Calculated properties

Crystal; Theory; Remark; Migration energy of the Cl–vacancy pair on Mo sites along [310] [eV]; Migration energy of the Cl–vacancy pair on Mo sites along [1̄30] [eV]; Activation energy for migration of the Cl interstitial or interstitialcy along [310] [eV]; Activation energy for migration of the Cl interstitial or interstitialcy along [1̄30] [eV]
Cl diffusion along the Σ5 (001) twist grain boundary in bcc Mo; DFT (PBEsol); the same calculation in r2SCAN missed its lab check; 1.52; 1.52; 1.47; 1.47